## H-elimination step cyclo[C(CH<sub>3</sub>)CH<sub>2</sub>CH<sub>2</sub>CH<sub>2</sub>CH<sub>2</sub>]* → cyclo[C(CH<sub>3</sub>)CH<sub>2</sub>CH<sub>2</sub>CH<sub>2</sub>CH]* + H* on an Rh(111) slab
RPBE//rev-vdW-DF2 results
remark: not checked against measurements
reaction energy with each species adsorbed separately: -0.45 eV

## α-quartz silica in P3<sub>2</sub>21, silicon self-interstitial (Si<sub>i</sub>), charge +4, atom: O with 3 Si at 1.73 to 1.80 Å, 1.8 Å from the defect
r2SCAN ΔSCF results
remark: such values missed their lab check
final-state contribution to the O 1s core-level shift relative to the perfect crystal: -0.30 eV

## gas-phase reaction Co(acac)(CO)2 + H2 → CoH(CO)2 + Hacac, acac: acetylacetonato
ωB97M(2)//PBE0-D3(BJ) results
remark: not checked against measurements; the saddle lies below the separated products; a ground state's spin is unsure; oxidative addition wasn't searched
single-step enthalpy of the transition state relative to separated reactants at 298 K: 98.1 kJ/mol

## TiGeSb in P4/nmm, r2SCAN-relaxed structure
HSE06 + Boltzmann transport with a constant relaxation time results
remark: the same calculation in r2SCAN missed its lab check on Hall coefficients for a constant mean free path; a component's sign depends on the scattering that is assumed; so anisotropic that a polycrystal's value can lie far from the mean
low-field Hall coefficient R<sub>0</sub> for H ∥ a at T = 295 K: -0.756 ×10⁻¹⁰ m³/C
ordinary Hall resistivity per unit field ρ<sub>H</sub>/B at 295 K for weak B along c (negative for electron-like conduction): 2.41 ×10⁻¹⁰ m³/C
direction-averaged ordinary low-field Hall coefficient R<sub>H</sub> at 295 K (negative for electrons): 0.298 ×10⁻¹⁰ m³/C

## (111)-oriented TiN terminated by a full monolayer of NH instead of the next plane of nitrogen, reaction N-H* + RuO4 → N-RuO3(OH)*, 0.93 nm² surface unit cell, gas-phase pressure of 10 Pa
transition-state theory on optB88-vdW//r2SCAN+rVV10 results
remark: r2SCAN+rVV10 missed its lab check on sticking probabilities; a structure isn't fully relaxed; includes a rearrangement of the surface; other bonds change too; the product can fall back, so it assumes a further step that takes 1 s
log10 of net reaction events per site per second at 150 °C, disregarding competing reactions: 2.6
log10 of net reaction events per site per second at 250 °C, disregarding competing reactions: 2.0
log10 of net reaction events per site per second at 350 °C, disregarding competing reactions: 1.6
log10 of net reaction events per site per second at 450 °C, disregarding competing reactions: 1.3

## gas-phase reaction AlH2(CH2CHCH2) → AlH + CH3CHCH2
PBE0-D3(BJ) results
modulus of the imaginary harmonic frequency of the transition structure: 938 cm⁻¹
TS Al···C distance (bond cleavage): 2.385 Å
TS Al···H distance (bond cleavage): 1.689 Å
C-H bond length in the transition state (forming bond): 1.488 Å

## clean (101) face of TiO<sub>2</sub> in the anatase structure, surface Ti atom (bonded to 5 O, and to O of the adsorbate; 0.7 Å below the adsorbate-free surface's top heavy atom) beside the adsorbed product of the step MoO2Cl2 → MoO2Cl* + Cl*, θ = 0.86 nm⁻²
PBEsol ΔSCF on r2SCAN+rVV10 geometries results
remark: its lab check passed, but had no case like this; the product may have lower forms; less sure for a transition metal in a compound
Ti 2p3/2 binding energy shift relative to the substrate peak: -0.03 eV

## zincblende aluminum arsenide, titanium interstitial defect (Ti<sub>i</sub>)
r2SCAN with HSE06 band edges results
remark: a lower state may be missing; less sure for a partly filled d or f shell
transition level ε(2+/+) measured from the VBM: 0.65 eV
transition level ε(2+/+) measured down from the CBM: 1.44 eV

## the reaction SiF2N(CH3)2* → SiFN(CH3)2* + F* on Si-terminated NiSi2(111)
r2SCAN+rVV10//rev-vdW-DF2 results
remark: the same calculation in rev-vdW-DF2 missed its lab check
activation energy (E<sub>a</sub>) relative to the adsorbed reactant state: 0.74 eV

## electron-impact fragmentation of SiOCl(OH) gas into the cation SiO(OH)⁺ and the atomic anion Cl⁻
ωB97M-V//ωB97X-D3(BJ) results
remark: not checked against measurements
thermochemical onset at 0 K: 10.04 eV

## gas-phase dissociative ionization e⁻ + GeH2(vinyl) → GeH2 + C2H3⁺ + 2 e⁻
ωB97M-V//ωB97X-D3(BJ) results
remark: not checked against measurements
thermochemical onset at 0 K: 10.94 eV

## wurtzite AlN containing 33.3 at.% indium relative to total cations, (0001) layer biaxially strained by 0%, one Al<sub>32</sub>In<sub>16</sub>N<sub>48</sub> quasirandom cell, no configurational averaging
r2SCAN+rVV10 results
effective coordination number of Al: 4.0
average bond distance of Al to its bonded neighbors: 1.909 Å
effective coordination number of In: 4.0
average bond distance of In to its bonded neighbors: 2.128 Å
effective coordination number of N: 3.7
average bond distance of N to its bonded neighbors: 1.951 Å

## NH<sub>3</sub>/Ru(10-15), slab cell with a surface area of 1.35 nm²
optB88-vdW//rev-vdW-DF2 results
remark: the program warned about an electronic state
ΔE<sub>ads</sub> per adsorbate (mean, 7.4 nm^-2, negative = exothermic): -0.80 eV

## the aqueous cleavage of the Si-O bond of Si(OH)F2-OSiH3 (a cluster model of SiO2) by water (helped by H2PO4⁻), 3 further explicit waters, etchant at 1 mol/L, associative path
r2SCAN-D4/SMD//B3LYP-D4 results
remark: this method missed its lab check
ΔG‡ at 25 °C (maximum rise in G from the reactants or any prior minimum): 34.3 kJ/mol
log10 of the reaction rate per bond in 1/s from the Eyring equation at 25 °C with 1 M etchant: 6.8

## MoOCl<sub>4</sub> adsorbed on Cl-precovered Mo(110) with 5.3 Cl atoms per nm², slab cell with a surface area of 1.12 nm²
rev-vdW-DF2 results
remark: this method missed its lab check on clean surfaces; the layer rearranges into a higher form than its reference, and a lower one may exist; it may split as it lands
adsorption energy (negative values indicate binding): -4.56 eV

## amorphous In-Ga-Zn-O (In:Ga:Zn = 5:1:3), O atom (of those within 4 Å) whose 1s level changes most at an O vacancy (charge 0)
LAK on r2SCAN geometries results
remark: such values missed their lab check; a learned potential made the glass; some sites may ionize in a larger cell; some sites aren't minima in HSE06
average magnitude of C_Q = e²qQ/h for ¹⁷O across 15 sites: 3.71 MHz
15-site minimum of the magnitude of C_Q = eQV_zz/h for O-17: 1.77 MHz
¹⁷O C_Q magnitude (max of 15 sites): 5.84 MHz
1σ spread in the magnitude of C_Q(¹⁷O) across 15 sites: 1.09 MHz

## electron-impact fragmentation of MnO(OH)<sub>2</sub> gas into the cation Mn(OH)<sub>2</sub>⁺ and the atomic anion O⁻
r2SCAN-D4//ωB97X-D3(BJ) results
remark: not checked against measurements
thermochemical onset at 0 K: 11.28 eV

## [Si(OCH<sub>3</sub>)<sub>3</sub>(CH<sub>2</sub>CH<sub>2</sub>CH<sub>3</sub>)···Si(NH<sub>2</sub>)<sub>4</sub>]‡ transition state on the gas-phase pathway to Si(NH<sub>2</sub>)(OCH<sub>3</sub>)<sub>2</sub>(CH<sub>2</sub>CH<sub>2</sub>CH<sub>3</sub>) + Si(NH<sub>2</sub>)<sub>3</sub>(OCH<sub>3</sub>), singlet path, step 1 of 2; second reactant: a molecular model of an amino group; surface modeled: silicon nitride
ωB97X-D3(BJ) results
Si–O distance (bond broken in the reaction): 1.74 Å
Mayer bond order of the reaction's scissile Si–O bond: 0.84
Si–N distance (bond broken in the reaction): 1.86 Å
Mayer bond order of the reaction's scissile Si–N bond: 0.85
Si–N distance (bond formed in the reaction): 1.99 Å
Si–N Mayer BO (bond made in the reaction): 0.71

## Si<sub>3</sub>N<sub>4</sub> glass, reaction Si-N + H2 → Si-H + H-N of one molecule with one Si-N bond, local geometry of one bond selected for a low transition state: length 1.79 Å, Si–N–Si angles involving it 108° and 123°, 4 N nearest neighbours at the attacked Si, 3 Si at the leaving N
PBE0-D3(BJ) on r2SCAN+rVV10 geometries results
remark: a learned potential made the glass
computed band gap at Γ of the host cell before the molecule is added: 5.17 eV
computed cell bandgap at the Γ point with the molecule adjacent, prior to reaction: 5.24 eV
computed Γ-point band gap of the cell at the transition state: 5.36 eV
computed zone-centre energy gap of the cell at the product geometry: 5.44 eV

## polar orthorhombic (Pca21) ZrO2 with Sn on 6.25% of the cation sites and uncompensated vacancies on 3.12% of the O sites, stress-free, one quasi-random Zr30Sn2O62 cell, single domain, axis 1 the long one and 3 along the polarization as counted from fluorite
LDA results
remark: not checked against measurements
e33 piezoelectric coefficient: -1.56 C m⁻²
e31 piezoelectric coefficient: -1.33 C m⁻²
e32 piezoelectric coefficient: -1.96 C m⁻²
e15 piezoelectric coefficient: -0.24 C m⁻²
e24 piezoelectric coefficient: 0.74 C m⁻²

## reaction AlH(iPr-amd)* → Al(iPr-amd)* + H* on Al/Co-terminated CoAl(110), iPr-amd: N,N'-diisopropylacetamidinate
RPBE//rev-vdW-DF2 results
remark: the program warned about an electronic state
activation energy (E<sub>a</sub>) relative to the adsorbed reactant state: 0.05 eV

## amorphous In-Ga-Zn-O (In:Ga:Zn = 1:2:1), Ga atom (neighbours O at 1.85, 1.85 and 1.86 Å; nearest metal Zn at 3.05 Å; 1.82 Å from the defect) with the most spin in its sphere at an O vacancy (charge +1; the missing O was bonded to 1 In, 2 Ga and 1 Zn; nearest metals Ga at 1.8 Å, Zn at 2.3 Å, Ga at 2.4 Å, In at 2.5 Å and Ga at 3.6 Å)
LAK on r2SCAN geometries results
remark: a learned potential made the glass; this form is never the stable one in HSE06
site-projected s spin magnetisation (PAW sphere): 0.109 electrons
p-orbital spin population in the atom's PAW sphere: 0.107 electrons
d component of the site-projected spin magnetisation (PAW sphere): 0.005 electrons

## ZnInGaO<sub>4</sub> (indium gallium zinc oxide) in R3m, gold replacing zinc (Au<sub>Zn</sub>), ordered host, defect charge +1, carrier scattering of phonons omitted, direction-averaged
HSE06 (partly with r2SCAN force constants) + T-matrix and Boltzmann transport results
remark: the same calculation in r2SCAN missed its lab check on dopants that give free carriers; the defect's scattering is probably a little low; the real, disordered material conducts heat much less well
defect density required to reduce the lattice thermal conductivity by 10% at 300 K: 1.3e+19 cm^-3
defect density required to reduce the lattice thermal conductivity by 50% at 300 K: 3.1e+20 cm^-3

## gaseous Zn(NMe2)⁺, cation of: (dimethylamido)zinc
ωB97M-V//ωB97X-D3(BJ) results
lowest-energy spin multiplicity: 3